Ru2Al2Ge in P-3m1, on the lattice of Co2Al2Ge
functional: hybrid DFT (HSE06)
lowest zone-center optical phonon frequency (negative if imaginary): 101.7 cm^-1

Au3Si in I4/mcm
functional: DFT (PBEsol)
cell volume per atom: 16.6 Å³/atom